Computed values

optB88-vdW gives intermetallic TaZn (space group P4/mmm) a resistivity times mean free path, ρλ (along c) of 22.79 10⁻¹⁶ Ω m².
r2SCAN gives intermetallic PdCuGa₂ (space group P4/mmm) (on the lattice of PdCuAl2) a resistivity times mean free path, ρλ (along c) of 11.97 10⁻¹⁶ Ω m².